Simulation summary

Si: the Si(001) surface with 3 Al and 1 O added, structure 2afd05 was studied in PBEsol, where its relative energy (starting structure = 0) equals 0.03 eV.